r2SCAN meta-GGA predicts that AgAu2O4 in I4_1/a (at 300 K) has a κL along a of 15 W/m·K, a lattice contribution to the b-axis thermal conductivity of 15 W/m·K and a c-axis lattice thermal conductivity of 16 W/m·K. r2SCAN meta-GGA predicts that CsAlF4 in P-62m has an ε∞ of 2.08, an ionic dielectric constant of 4.01, a refractive index of 1.44, a Δn of 0.023, a below-gap reflectance of 0.033 and an electronic polarizability of 6.08 Å³ per formula unit. r2SCAN+U and HSE06 gives NaFe(SO4)F·2H2O in P2_1/m a vibrational frequency with the highest IR intensity of 3600 cm⁻¹, an integrated intensity of the strongest infrared absorption band of 1684 km/mol, a total integrated IR intensity of 9712 km/mol and a wavenumber of the highest-lying longitudinal polar phonon of 3636 cm⁻¹. r2SCAN meta-GGA gives scheelite SrWO4 in I4_1/a a phonon cut-off frequency ν_max of 937 cm⁻¹, an average phonon frequency ⟨ω⟩ of 358 cm⁻¹, a Debye temp. (from avg. phonon frequency) of 686 K, a largest phonon band gap of 375 cm⁻¹, a zero-point energy (ZPE) of 66.5 meV/atom and a specific heat capacity at constant volume cV (T = 298 K) of 0.340 J g⁻¹ K⁻¹.